Computed values

Within r2SCAN+rVV10 + spin-orbit coupling, an adatom of F on free-standing monolayer WSe2 (2H) under 4% biaxial tension (remark: the same atoms are lower as another defect; such values missed their lab check) is found to have a transition level above valence band (+1/0) of 0.02 eV, a transition level below conduction band (+1/0) of 0.94 eV and a transition level relative to the vacuum level (+1/0) of -5.24 eV.